DFT results

crystal	space group	functional	result
TlPd2S3	R-3m, #166	r²SCAN shifted to the HSE06 gap	long-wavelength limit of the optical refractive index n∞ 3.44; optical dielectric constant 11.8; refractive index at a wavelength of 589 nm 5.15; birefringence in the long-wavelength limit 0.333; birefringence at a wavelength of 589 nm 0.626; direct-transition absorption onset at α = 1 × 10⁴ cm⁻¹ 1.69 eV
paramelaconite (Cu4O3)	-	r2SCAN	slope of Eg versus pressure 7.5 meV/GPa; calculated band-gap deformation potential dE_g/d ln V -0.99 eV; calculated dE_g^dir/d ln V -1.02 eV; fractional change in magnetic moment per fractional change in volume 0.06; incompressibility K 132 GPa
TaNiP	P2_1/m, #11	r2SCAN	mean net atomic charge of Ta from Bader analysis 1.32 e; mean net atomic charge of Ni from Bader analysis -0.11 e; mean net atomic charge of P from Bader analysis -1.21 e
V3FeRh2	Cmmm	r2SCAN	ΔEf -0.2 eV/atom
CuSeO4	P-1, #2	r2SCAN	C44 33.6 GPa; C55 19.8 GPa; C66 19.9 GPa; C14 -15.5 GPa; C15 -4.2 GPa; C16 6.2 GPa
Cs2Li2US4	C2/m, #12	r²SCAN+rVV10	ΔEf -1.7 eV/atom
Ta14WMo	P4/mmm	r2SCAN	bare conduction-electron plasma energy Ep 7.83 eV; lowest bare plasma energy over all polarisations 7.77 eV; position of the lowest plasmon resonance 22.51 eV; plasmonic FOM (−Re ε/Im ε) at 633 nm 0.14; solar absorptance αs (opaque) 33 %; daylight transmission at 10 nm thickness 35 %
Ti3Se3S	P6_3/m, #176	r2SCAN	electric field gradient Vzz at Ti 2.87 ×10²¹ V/m²; electric field gradient asymmetry η at the titanium nucleus 0.88; Ti quadrupolar coupling magnitude 17.2 MHz; frequency of the uppermost Ti NQR line 3.37 MHz; electric field gradient Vzz at Se 3.92 ×10²¹ V/m²; electric field gradient asymmetry η at the selenium nucleus 0.61